DFT results

At the GGA-PBEsol level, BaCd₂S₃ in Immm, No. 71 shows a formation energy of -1.03 eV/atom. According to r2SCAN+rVV10, TaCoCu₄ in F-43m, No. 216 (remark: doubtful: it includes the strain energy of another functional's geometry) has a formation energy of 0.13 eV/atom.